formula, symmetry, theory, result
K2S6Tc3, C2/c, DFT-r2SCAN, 11 component of the elastic stiffness tensor in Voigt notation 71.1 GPa; 12 component of the elastic stiffness tensor in Voigt notation 24.5 GPa; 13 component of the elastic stiffness tensor in Voigt notation 16.0 GPa; 22 component of the elastic stiffness tensor in Voigt notation 55.2 GPa; 23 component of the elastic stiffness tensor in Voigt notation 30.5 GPa; 33 component of the elastic stiffness tensor in Voigt notation 77.6 GPa
Pt5SiSn, P4/mmm, DFT-r2SCAN, 11 component of the elastic stiffness tensor in Voigt notation 309 GPa; 12 component of the elastic stiffness tensor in Voigt notation 212 GPa; 13 component of the elastic stiffness tensor in Voigt notation 163 GPa; 33 component of the elastic stiffness tensor in Voigt notation 325 GPa; 44 component of the elastic stiffness tensor in Voigt notation 68.9 GPa; 66 component of the elastic stiffness tensor in Voigt notation 127 GPa